We ran B3PW91 on an O substitutional on F in Li4HF3 (Pm-3m, no. 221) (1 of 12 replaced) (remark: doubtful: the k-mesh, or the interpolation on it, may be too coarse) and found that its calculated occupied-unoccupied gap is 0.000 eV.

We ran r2SCAN+D3(BJ) on chalcopyrite copper indium diselenide (I-42d, no. 122) and found that its calculated occupied-unoccupied gap is 0.028 eV.

When a Pb substitutional on Ga in In2Ga2PAs3 (P-4m2, no. 115) (1 of 8 replaced) is calculated with GGA-PBEsol, the calculated occupied-unoccupied gap is 0.000 eV.

We ran HISS on the magnesium vanadium zirconium oxide MgV2ZrO6 (R3, no. 146) and found that its calculated occupied-unoccupied gap is 3.671 eV and its maximum local spin moment is 1.676 μB.

We ran HSE on S substituting for Br (site 1 of 3) in CsInBr3 (P-1) (1 in 18) and found that its calculated occupied-unoccupied gap is 1.344 eV, its net spin magnetic moment per cell is 1 μB and its maximum local spin moment is 0.295 μB.

When Lu substituting for Ti in ramsdellite TiO2 (Pnma) (1 in 8) is calculated with DFT-LDA, the calculated occupied-unoccupied gap is 0.316 eV.

We ran r2SCAN+rVV10 on Co substituting for Pd in BaCa3Pd (I4mm) (1 in 5) and found that its calculated occupied-unoccupied gap is 0.000 eV.

When a Lu substitutional on Pb in lead diselenide (PbSe2) (I4/mcm, no. 140) (25% Lu substitution) is calculated with GGA-PBEsol, the calculated occupied-unoccupied gap is 0.000 eV.

When a Cu substitutional on Mg in magnesium platinum oxide MgPtO3 (R3c, no. 161) (1 of 8 replaced) is calculated with GGA-PBEsol, the calculated occupied-unoccupied gap is 0.000 eV.

When a neutral Sb monovacancy (site 1 of 2) in In7PAs4Sb2 (R3m, no. 160) (simulation box of 42 atoms) is calculated with DFT-LDA, the calculated occupied-unoccupied gap is 0.000 eV.

We ran GGA-PBEsol on Hf substituting for Ba (6-fold site) in Ba5Co5O14 (P-3m1) (1 in 5) and found that its calculated occupied-unoccupied gap is 0.000 eV.

We ran r2SCAN+D4 on a neutral Te monovacancy (next to 3 Bi and 3 Sb) in BiSb2Te3 (P-3m1, no. 164) (simulation box of 48 atoms) and found that its calculated occupied-unoccupied gap is 0.000 eV.

When a neutral Sb-on-In antisite (next to 3 As and 1 Sb) in In3Al3As4Sb2 (Cm, no. 8) (simulation box of 36 atoms) is calculated with GGA-PBEsol, the calculated occupied-unoccupied gap is 0.057 eV.

When a La substitutional on Ba in cubic antiperovskite Ba3SnO (8.33% La substitution) is calculated with HSE, the calculated occupied-unoccupied gap is 0.000 eV.

We ran HSE on a neutral Pd monovacancy in ThPdPb intermetallic (F-43m, no. 216) (simulation box of 24 atoms) and found that its calculated occupied-unoccupied gap is 0.136 eV.

When I substituting for Se in PtSSe (R-3m) (1 in 8) is calculated with r²SCAN, the calculated occupied-unoccupied gap is 0.000 eV.

We ran r2SCAN+rVV10 on an Au substitutional on Mg in magnesium tin oxide Mg6SnO8 (Fm-3m, no. 225) (1 of 24 replaced) and found that its calculated occupied-unoccupied gap is 0.652 eV.

We ran PBEsol+D3(BJ) on a neutral interstitial H atom in beryllium cadmium mercury selenide BeCdHg6Se8 (P-42m, no. 111) (simulation box of 32 atoms) and found that its calculated occupied-unoccupied gap is 0.000 eV.

When an As substitutional on Si (site 8 of 10) in tin silicide SnSi5 (P1, no. 1) (1 of 30 replaced) is calculated with DFT-LDA, the calculated occupied-unoccupied gap is 0.000 eV.

We ran HSE12 on TiTe (I41md) and found that its calculated occupied-unoccupied gap is 0.068 eV.

When RbTlC2O6 (R-3, no. 148) is calculated with GGA-PBEsol, the calculated occupied-unoccupied gap is 1.824 eV.

When a Mo substitutional on Mg in wurtzite magnesium telluride (1 of 24 replaced) is calculated with DFT-LDA, the calculated occupied-unoccupied gap is 0.069 eV.

We ran DD-RSH-CAM on a neutral H monovacancy in α-sodium alanate (simulation box of 60 atoms) and found that its calculated occupied-unoccupied gap is 3.309 eV, its net spin magnetic moment per cell is 1 μB and its maximum local spin moment is 0.054 μB.

We ran GGA-PBEsol on Si substituting for C in Nb3Al2C (P4132) (1 in 4) and found that its calculated occupied-unoccupied gap is 0.000 eV.

We ran HSE on a H substitutional on O (next to 1 Fe and 1 Hf) in lead iron hafnium oxide PbFe2HfO6 (Amm2, no. 38) (16.7% H substitution) (remark: not the ground state) and found that its calculated occupied-unoccupied gap is 2.409 eV, its net spin magnetic moment per cell is 9 μB and its maximum local spin moment is 3.957 μB.

We ran r2SCAN+rVV10 on the iron copper oxide FeCuO3 (R-3, no. 148) (remark: not the ground state) and found that its calculated occupied-unoccupied gap is 0.000 eV.

When a Hf substitutional on Zn in ilmenite-type zinc metagermanate (R-3, no. 148) (1 of 8 replaced) is calculated with PBEsol0, the calculated occupied-unoccupied gap is 2.593 eV.

We ran SOGGA11 on indium arsenide (InAs) and found that its calculated occupied-unoccupied gap is 0.000 eV.

When a neutral Sc monovacancy in Sc2Ga2GeO8 (C2/m, no. 12) (simulation box of 26 atoms) is calculated with GGA-PBEsol, the calculated occupied-unoccupied gap is 0.203 eV.

We ran r²SCAN on a Bi substitutional on Al in aluminum germanide Al6Ge5 (R-3c, no. 167) (1 of 24 replaced) and found that its calculated occupied-unoccupied gap is 0.054 eV.

We ran HSE on a neutral Ga vacancy (site 2 of 2) in Ga2Al5Sb7 (R3m) (42-atom cell) and found that its calculated occupied-unoccupied gap is 0.000 eV.

When an In substitutional on Sn in Pb4SnS4Se (C2, no. 5) (1 of 5 replaced) is calculated with r²SCAN, the calculated occupied-unoccupied gap is 0.000 eV.